the reaction cyclo[CCCH2CH2CCCH2CH2]* → cyclo[CCCH2CH2CCCH2CH]* + H* on Ir(100)
functional: harmonic transition-state theory on r2SCAN+rVV10//rev-vdW-DF2
remark: the same calculation in rev-vdW-DF2 missed its lab check on barriers
log10 k$_f$(200 °C) in s⁻¹: 7.8
log10 k$_f$(300 °C) in s⁻¹: 8.8
log10 k$_f$(400 °C) in s⁻¹: 9.4
lg(k$_{rev}$/s⁻¹) at 300 °C, site-normalised, unit coverages: 5.0

clean diamond(001)-2×1, neutral As atom on C's site, 1.01 nm² cell
functional: r2SCAN+rVV10
remark: a carrier lies partly on the slab's underside; includes a rearrangement of the surface; its electronic state is in doubt; the reference's carrier lies at the surface, so it depends on that one's depth
Bader charge of the As atom (in the third atomic layer (under a dimer row)): 1.78 e

Al-doped diamond (Fd-3m) with [Al] = 5.5×10²¹ cm⁻³ (3.12 at.% on C sites), regularly spaced neutral dopants, constrained to the pristine r2SCAN cell, no SO coupling
functional: LAK on r2SCAN geometries
remark: not checked against measurements; its carriers are neither clearly free nor bound; the valence band edge is ill-defined
theoretical center of gravity of the in-gap impurity band relative to the valence-band maximum: 0.26 eV
theoretical bottom of the impurity band in the band gap, measured from the valence band maximum: -0.41 eV
theoretical upper limit of the impurity-induced band of gap states above the valence band maximum (VBM): 0.89 eV
degree of filling of the impurity band in the forbidden gap: 59 %
Al-projected weight of the in-gap impurity band: 13 %
total projected weight of the in-gap impurity states on Al's neighbors: 37 %

MoCl$_5$* on β-Ga$_2$O$_3$(010) fluorinated with 2.9 on-top and 8.7 bridging F per nm², not dissociated, surface concentration 0.73E14 cm-2
functional: rev-vdW-DF2//r2SCAN+rVV10
remark: not checked against measurements; the surface is metastable, as it has a lower form; at best metastable, as a reacted form is lower in r2SCAN+rVV10
adsorption energy, defined as E(adsorbate/surface) − E(surface) − E(free adsorbate): -1.51 eV

Si dangling bond (backed by two Si and one O) with added S near the interface of SiO2 on Si0.75Ge0.25(001) strained to Si, at a depth of 0.8 Å in the Si$_{0.75}$Ge$_{0.25}$ from interface 2
functional: HSE06
remark: one site in one model; a metastable level; a lower structure may be missing; the passivant also bonds to other atoms; this method missed its lab check
thermodynamic charge-state transition energy (+1/0) from the valence band top of Si$_{0.75}$Ge$_{0.25}$: 0.45 eV
thermodynamic charge-state transition energy (0/-1) from the valence band top of Si$_{0.75}$Ge$_{0.25}$: 0.33 eV

cation-terminated In$_{0.5}$Ga$_{0.5}$As(001)/Al$_2$O$_3$ heterostructure, O atom (bonded to 3 Al at 1.77 to 1.80 Å; 2.2 Å from the defect's centre; 2.7 Å into the amorphous Al2O3 from the interface) at an O vacancy (charge +2; 1.7 Å into the amorphous Al2O3 from the interface) in a stack
functional: HSE06 ΔSCF
remark: atoms' shifts narrowly missed their lab check; one small model of the interface; the alloy is an ordered stand-in
oxygen 1s binding energy minus its average over the interior of the amorphous Al$_2$O$_3$ lacking the defect: 1.34 eV

OH⁻ attack on the Si-B bond of the SiF$_3$-BH$_3$⁻ cluster, a model of B-doped Si, in water, plus 3 explicit H2O, etchant conc. 1 M, proceeding associatively
functional: r2SCAN-D4/SMD//B3LYP-D4
remark: this method missed its lab check; in ωB97M-V/SMD it lies below a neighboring minimum, so is no barrier from that side; continuum solvation is poor at so high a charge
G$_{rel}$ of the 4th TS (Si–B bond-breaking step, 25 °C, separated reactants as reference): -4.2 kJ/mol

HfO$_2$ (polar orthorhombic Pca2₁) doped with Ba on 6.25% of the cation sublattice and charge-balanced by vacancies on 3.12% of O sites, film orientation (001), 0% biaxial strain, single quasi-random Hf$_{30}$Ba$_2$O$_{62}$ supercell, lowest unconstrained path located for switching 32 formula units
functional: HSE06 on r2SCAN+rVV10 geometries
theoretical band-gap energy (at the transition state): 5.6 eV

ordered Hf$_{0.5}$Zr$_{0.5}$O$_2$ (Pc), $\mathrm{Ti_{Hf}}$-$\mathrm{H_{i}}$ associate, polar orthorhombic phase, Hf and Zr in alternate (001) planes, charge +1, atom: Hf with 7 O at 2.02 to 2.29 Å, 2.7 Å from the defect
functional: r²SCAN
net Bader charge on Hf in the ground state: 2.65 e
Bader charge difference Δq of Hf (defective minus pristine crystal): -0.01 e

(111) facet of Y$_2$O$_3$ in the bixbyite structure, hydroxylated to 3.1 bridging OH per nm², C atom (in C5HF6O2; bonded to 3 F and C; one of 2 alike) of reacted hexafluoroacetylacetone (enol) (split into C5HF6O2 (on Y) and H (on O)), θ = 0.52 nm⁻²
functional: r2SCAN on r2SCAN+rVV10 geometries
remark: other products may be lower; less sure, as electrons probably drifted into a level that the hole pulls down
Bader charge on core-ionised C, counting the hole's positive charge: 0.90 e
Bader electrons gained by the adsorbate upon core-hole creation (overestimates the charge transfer): 0.12

reactant complex of the gas-phase ligand exchange Ti(N(CH3)2)3Cp + Zn(C2H5)2 → Ti(N(CH3)2)2(C2H5)Cp + Zn(N(CH3)2)(C2H5), multiplicity: singlet
functional: ωB97M-V//ωB97X-D3(BJ)
remark: not checked against measurements
enthalpy minus the summed enthalpies of the isolated reactants, all at 298 K: -41.4 kJ/mol

Si$_{0.5}$Ge$_{0.5}$(100)(2×1) with two F per dimer (one on each atom), etch step H(g) → H (on the site's neighbour Si), with the surface's Si-Si parted (the first reaction of H• near the Ge-Si back bond of (*Ge)(*Si)(*SiF)GeF), near the site: one Si that starts bonded to Si at 2.34, Si at 2.37, Si at 2.37 and Ge at 2.40 Å, 1.22 nm² cell
functional: HSE06-D3(BJ)//r2SCAN+rVV10
remark: not checked against measurements; one random arrangement of the alloy
energy change on forming the product from the separated reactants: -0.97 eV

tantalum mononitride (TaN) (P-6m2), one I atom captured by the Ta monovacancy, I coordinated by 6 N and 8 Ta, vacancy formation energy included, I from HI releasing H$_2$, removed Ta referenced to elemental Ta
functional: r²SCAN
remark: not checked against measurements
solution energy without ZPE correction: 9.37 eV
ZPE-corrected solution energy: 9.39 eV

CHNH* → CH* + NH* on the Si-terminated HfSi(210) surface (b < c < a)
functional: optB88-vdW//rev-vdW-DF2
remark: the same calculation in rev-vdW-DF2 missed its lab check
E$_{TS}$ − E$_{IS}$, with the adsorbed reactant as initial state: 1.01 eV

rhombohedral bismuth(III) selenide (R-3m), point defect $\mathrm{Mn_{i}}$
functional: HSE06
remark: this charge state isn't settled
d$_{NN}$(Mn–Se) at q = +2: 2.72 Å

Al$_{0.67}$Sc$_{0.33}$N (wurtzite), Y content 16.7% of cation sites, ε = -2% (biaxial), (0001) film, Al$_{24}$Sc$_{16}$Y$_8$N$_{48}$ SQS supercell, collective wurtzite-to-wurtzite inversion via the layered-hexagonal geometry
functional: HSE06 on r2SCAN+rVV10 geometries
remark: not checked against measurements
ferroelectric switching barrier: 279.7 meV per formula unit

gallium(III) nitride (GaN), $\mathrm{Mn_{Ga}}$-$\mathrm{S_{N}}$ associate, charge +1, spin 2, about Cs symmetry, nucleus: Ga with 4 N at 1.93 to 1.96 Å, 2.95 Å from the atom with the most spin
functional: HSE06
remark: the isotropic part lacks core polarization
⁶⁹Ga isotropic hyperfine coupling: 13.4 MHz
b(⁶⁹Ga) (axial hf term, A∥ = a + 2b): 0.93 MHz

amorphous oxide of In and Ga in the atomic ratio 2:1, O atom (bonded to 3 In and 1 Ga at 1.88 to 2.28 Å), no defects, quench #4
functional: LAK on r2SCAN geometries
remark: such values missed their lab check; a learned potential made the glass
¹⁷O quadrupole coupling C_Q (eQV_zz/h): -2.68 MHz

attack by two HF(aq) on the SiN_x model cluster Si(NHSiH$_3$)(OH)$_2$-NHSiH$_3$ with rupture of the Si–N bond, extra explicit H2O: 3, etchant: 1 mol/L, preassociated, mechanism: associative, path: alternative to lowest found
functional: ωB97M-V/C-PCM//B3LYP-D4
remark: this method missed its lab check; ωB97M-V's Si-N barriers are far below those from measured etch rates
Gibbs free energy of activation ΔG‡ at 25 °C for the greatest climb from the reactants or any previously reached minimum: 51.6 kJ/mol

4H-silicon carbide, $\mathrm{S_{C}}$-$\mathrm{C_{i}}$ associate, C k-site, spin moment 1 μB at q = +3, 0 μB at q = +2, not the ground-state structure at q = +2 but a metastable one
functional: DD-r2SCAN + one-dimensional multiphonon theory with HSE06 coupling
remark: the pair isn't bound at some charges; the repulsion is overstated; such values missed their lab check badly, and real capture can be far faster
direct non-radiative multiphonon capture cross-section for holes at 300 K, defect initially in charge state +2: 6e-20 cm²

(111) facet of In$_2$O$_3$ in the bixbyite structure, hydroxylated to 3.4 bridging OH per nm², surface In atom (bonded to 5 O, and to O of the adsorbate; 1.4 Å below the adsorbate-free surface's top heavy atom; one of 2 alike) beside reacted hexafluoroacetylacetone (enol) (split into C5HF6O2 (on In) and H (on O)), θ = 0.56 nm⁻²
functional: HSE06 ΔSCF on r2SCAN+rVV10 geometries
remark: its lab check passed, but had no case like this; its calibration, in a metal, may not carry over; other products may be lower
In 3d5/2 binding energy (referenced to the vacuum level of the adsorbate-free surface, calibrated to one measured line): 448.57 eV

hafnium diboride (HfB$_2$) (P6/mmm), vacancy-mediated migration of calcium, substitutional on the Hf site, paired with V_Hf
functional: r²SCAN
net Bader charge of the Ca atom in the transition state: 1.11 e
local magnetic moment on Ca in the transition state: 0 Bohr magnetons
relaxation volume ΔV$_{rel}$ at the transition state: 6.9 Å^3
shortest Ca-B interatomic distance at the saddle point: 2.49 Å
shortest Ca-Hf interatomic distance at the saddle point: 2.60 Å

five-coordinate site of α-AlF$_3$(01-12), ligand transfer F* + SiCl4 → Cl* + SiFCl3, which hands Cl to a top Al atom (originally bonded to 5 F; already with 1 Cl in place of as many F), in-plane supercell area: 1.92 nm2
functional: r2SCAN+rVV10
remark: this method missed its lab check on barriers; a more strongly bound state lies off this path; other bonds change too; the barrier may be largely the molecule's release from another site; the ligand ends on another atom
overall barrier including desorption (largest rise from any state to a later one): 0.50 eV

selenium-doped P6₃mc AlN with 1.39% substitution on the nitrogen sublattice (6.7×10²⁰ dopant atoms/cm³), neutral dopant superlattice, lattice fixed at the undoped r2SCAN value, C$_s$ site, without SOC
functional: TASK on r2SCAN geometries
remark: not checked against measurements
total magnetic moment per dopant: 1 Bohr magnetons
Se magnetic moment: 0.00 Bohr magnetons
local magnetic moment on the neighbors of Se: 0.14 Bohr magnetons

amorphous In-Ga-Zn oxide (In:Ga:Zn = 10:1:1), O atom (bonded to 3 In; 3.50 Å from the defect) at interstitial H (charge +1; as a hydroxyl; nearest metals Ga at 2.4 Å, In at 2.6 Å, In at 2.8 Å, In at 2.9 Å and Zn at 3.2 Å)
functional: r²SCAN
remark: not checked against measurements; a learned potential made the glass; includes a lasting rearrangement of the glass; without the cell's charged background, about 0.2 eV higher per unit of positive charge; with the core hole its sign may differ
O 1s binding energy shift in the initial-state approximation, relative to the O mean in the pristine film: -0.72 eV
O 1s BE shift (initial state only, same atom, defective minus pristine): -0.13 eV

amorphous oxide of In and Zn in the atomic ratio 1:1, In atom (neighbours O at 2.08, 2.08, 2.09 and 2.15 Å; nearest metal Zn at 3.27 Å; 1.75 Å from the defect) at an O vacancy (charge +2; the missing O was bonded to 4 In; nearest metals In at 1.7 Å, In at 2.5 Å, In at 2.7 Å, In at 2.7 Å and Zn at 3.5 Å)
functional: r2SCAN ΔSCF
remark: not checked against measurements; a learned potential made the glass; the structure isn't a minimum in HSE06; without the cell's charged background, about 0.2 eV higher per unit of positive charge
In 3d BE shift vs. mean In BE of the defect-free film: 0.45 eV

amorphous multicomponent oxide with In, Ga and Zn cations in a mole ratio of 5:1:6, In atom (bonded to 5 O; 3.91 Å from the defect) at an O vacancy holding one H (charge -1; as H on metal; the missing O was bonded to 2 In and 2 Zn; nearest metals Zn at 2.0 Å, In at 2.0 Å, Zn at 2.2 Å, In at 2.4 Å and Zn at 3.1 Å)
functional: r²SCAN
remark: such values missed their lab check, which had only other elements; a learned potential made the glass; it may ionize in a larger cell; metals trap two of the electrons, and in HSE06 such forms are almost never as stable as charge +1
¹¹⁵In NQCC (C_Q): -123 MHz
quadrupolar asymmetry parameter η$_Q$: 0.67

bare In$_{0.5}$Ga$_{0.5}$As(110) surface, surface Ga atom (bonded to 2 As, and to O of the adsorbate; 1.1 Å below the adsorbate-free surface's top heavy atom) beside reacted O3 (split into O2 (on As and Ga) and O (on As and Ga)), θ = 0.69 nm⁻²
functional: PBEsol ΔSCF on r2SCAN+rVV10 geometries
remark: its lab check passed, but had no case like this; the alloy is an ordered stand-in; other products may be lower
Ga 2p3/2 relative binding energy (substrate line set to zero): 0.41 eV

gas-phase dissociative ionization e⁻ + WCl5(OtBu) → WCl5⁺ + OtBu + 2 e⁻
functional: r2SCAN-D4//ωB97X-D3(BJ)
remark: not checked against measurements
thermodynamic energy threshold E$_{thr}$ at 0 K: 11.47 eV

hydroxylated (-111) surface of monoclinic HfO$_2$ with 2.3 terminal OH/nm² and 2.3 bridging OH/nm², band of the Mo-O stretch of O bonded to Mo (the lower in wavenumber of 2 such; one mode per cell) at the reacting site after the step O-H* + MoOCl4 → O-MoOCl3* + HCl, slab model with a cell area of 1.3 nm²
functional: PBEsol
remark: not checked against measurements; other bonds also changed, which the equation doesn't show; the product may have lower forms; rough, from few k-points
I$_{IR}$ per cell (in-plane, x + y): 450 km/mol

(0001)-oriented AlN with three-quarters of a monolayer of fluorine atoms, referenced to the topmost aluminum layer, surface Al atom (bonded to 3 N, and to C of the adsorbate; 1.8 Å below the adsorbate-free surface's top heavy atom) beside reacted GaMe3 (split into C2H6Ga (on Al and F) and CH3 (on Al)), θ = 1.00 nm⁻²
functional: HSE06 ΔSCF on r2SCAN+rVV10 geometries
remark: its lab check passed, but had no case like this; the slab has an unscreened polarization field; the slab's own field lowers the top's lines by roughly 0.55 eV against the substrate's; its calibration, in a metal, may not carry over; other products may be lower
Al 2p3/2 binding energy (referenced to the vacuum level of the adsorbate-free surface, calibrated to one measured line): 80.56 eV

ordered ZnSe$_{0.25}$S$_{0.75}$ (P-43m), point defect $\mathrm{Cu_{Zn}}$, ordered alloy
functional: G0W0@r2SCAN + r2SCAN relaxation energies
remark: less sure for a partly filled d or f shell; the host's gap may be too narrow; not converged with the cell's size; not checked against measurements
(0/-1) CTL above the VBM: 1.32 eV